Simulation summary

[transition-state theory on r²SCAN+rVV10 (no better than guessing on published processes)] bare NiAl(110) vs. a-SiO2, σ(OH) = 4.1 nm⁻², initial uptake of methoxo(methyl)bis(methylcyclopentadienyl)hafnium with no inhibitor, precursor partial pressure 10 Pa (remark: this method missed its lab check on sticking probabilities; first steps on ideal surfaces, not a film's selectivity; one patch of a glass that a learned potential made; the reference surface relaxed to a lower form; the slab has a lower form; this approach missed its lab check on selectivity; uptake on NiAl(110) may be too high): log10 of the uptake rate on NiAl(110) over that on SiO2 (150 °C) = -3.9, log10 of the uptake rate on NiAl(110) over that on SiO2 (250 °C) = -3.8, log10 of the uptake rate on NiAl(110) over that on SiO2 (350 °C) = -3.2